Calculated properties

Formula; Space group; Case; Theory; Remark; Result
BaPb3; R-3m; +2.25% shear strain between [0001] and [11-20]; r2SCAN; -; "electronic density of states near the Fermi level (within about 0.4 eV) 0.479 states/eV per atom; strain energy 1.011 meV/atom; shearing stress (τ) 0.419 GPa"
MoS2SnTe2; Imm2, No. 44; -; LAK; -; electronic density of states near the Fermi level (within about 0.4 eV) 0.371 states/eV per atom
O8RuTiW2; P2/m, No. 10; +2% isotropic strain within the (001) plane; r2SCAN; -; electronic density of states near the Fermi level (within about 0.4 eV) 0.432 states/eV per atom
Al2B6Ru; R-3m, No. 166; R-3m atomic arrangement with 42% mixed pairs; PBEsol; -; electronic density of states near the Fermi level (within about 0.4 eV) 0.315 states/eV per atom
MnP-type PtSi; -; -; PBEsol; -; electronic density of states near the Fermi level (within about 0.4 eV) 0.252 states/eV per atom
CuMnSeTe; Cm, No. 8; -; PBEsol; -; "electronic density of states near the Fermi level (within about 0.4 eV) 0.378 states/eV per atom; largest local spin magnetic moment μ_spin 3.668 μ_B"
Al10TaW; P312, No. 149; -; LAK; doubtful; electronic density of states near the Fermi level (within about 0.4 eV) 0.255 states/eV per atom
TiNbO4; P-421m; -; PBEsol; -; electronic density of states near the Fermi level (within about 0.4 eV) 0.523 states/eV per atom